Calculated properties

Compound  Symmetry  Method  Result
La2NSe  R3m  r2SCAN  average net Bader charge per La atom 1.57 e; average net Bader charge per N atom -1.84 e; average net Bader charge per Se atom -1.30 e
rhombohedral P4N3Cl11  R3, rhombohedral  r2SCAN  r2SCAN band gap without spin-orbit coupling 3.42 eV
hexagonal SrAuGa  P-6m2, hexagonal  r2SCAN  400–700 nm absorption cross section per volume of a sphere in water in the small-particle limit 35 μm²/μm³; 700–1350 nm absorption cross section per volume of a sphere in water in the small-particle limit 6.8 μm²/μm³
hexagonal RbLaSe2  P63/mmc, hexagonal  r2SCAN with spin–orbit coupling  magnitude of the valence-band spin splitting 0.00 meV; spin-splitting parameter α of the valence band 0.00 eV Å; SOC-induced conduction-band spin splitting 0.00 meV; spin-splitting parameter α of the conduction band 0.00 eV Å